Simulation summary

compound; symmetry; case; theory; calculated band-gap energy [eV]
VRh5; Cmmm; (010) surface, 16.9 Å film; LDA (VWN); 0.00